Simulation summary

Calculations on a surface Al atom (bonded to 6 Ni and 2 Al, and to F of the adsorbate; 0.2 Å above the adsorbate-free surface's top heavy atom; one of 2 alike) beside intact adsorbed TaF5 on clean NiAl(110) surface (surface coverage 1.08 nm⁻²) with r2SCAN+rVV10 yield a smallest bonded Al–Ni distance of 2.49 Å, a longest Al–Ni bond of 2.67 Å, a smallest bond length d(Al–Al) of 2.88 Å, an upper end of the Al–Al bond-length range of 2.89 Å and a distance from surface Al to the bonded F atom of the adsorbate of 1.80 Å.